Simulation summary

YAuSe2 (No. 31), 197Au Mössbauer spectroscopy by r2SCAN+rVV10 -> nuclear quadrupole splitting of Au -4.49 mm/s, principal EFG component Vzz at the Au site -42.3 ×10²¹ V/m², asymmetry parameter of the electric field gradient at Au 0.07
ZnMn3O10 (No. 2) by r2SCAN+U+rVV10 -> me* (DOS) 16 m_e, effective density of states at the conduction band edge at room temperature 1.6e+21 per cm³, CB1–CB2 separation within the CBM spin channel 0.15 eV, hole density-of-states effective mass 20 m_e, valence band effective density of states Nv at room temperature 2.3e+21 per cm³, E(VB) − E(VB−1) in the spin channel of the valence-band maximum 0.01 eV
MgIrGe (No. 189) by r2SCAN meta-GGA -> principal EFG component Vzz at the Ir site 20.7 ×10²¹ V/m², asymmetry parameter of the electric field gradient at Ir 0.01
MgPd4Pt4 (No. 139) by r2SCAN meta-GGA -> principal EFG component Vzz at the Pt site -2.24 ×10²¹ V/m², asymmetry parameter of the electric field gradient at Pt 0.34
Ba2Au3Sn6 (No. 189) by r2SCAN meta-GGA -> absolute value of the nuclear quadrupole coupling constant of gold 61.6 MHz, highest Au NQR frequency 30.9 MHz
MgIrAuZn (No. 47), 193Ir Mössbauer spectroscopy by r2SCAN meta-GGA -> nuclear quadrupole splitting of Ir 1.59 mm/s, principal EFG component Vzz at the Ir site 9.90 ×10²¹ V/m², asymmetry parameter of the electric field gradient at Ir 0.50
hexagonal InGaO3 (P63/mmc), Pm on In's site, in the growth that favours it most by r2SCAN with HSE06 band edges -> E_form (EF at midgap) 1.15 eV
MoSe2 (0001)/Ge4As2Te7 (0001) heterojunction by r2SCAN+rVV10 with HSE06 band edges -> ΔEv (MoSe2 relative to Ge4As2Te7) -0.66 eV, ΔEc (MoSe2 relative to Ge4As2Te7) 0.60 eV
CsHoZnTe3 (No. 63), Mn atom occupying a Zn lattice site (Mn_Zn), Δμ at the growth limit of lowest defect ΔHf by r2SCAN+rVV10 with HSE06 band edges -> E_form (EF at midgap) 0.02 eV
ScCrNbO6 (P-31c) by r2SCAN+SOC -> orbital moment μL of Cr for spins parallel to the c axis -0.019 μB, Cr orbital moment for magnetization along [1 −1 0] -0.037 μB
Ti4V2Al3N3 (C2/c) by r2SCAN meta-GGA -> E above hull 45 meV per atom
Co5GaS8 (No. 216) by r2SCAN meta-GGA -> magnetic moment 0.00 μB per atom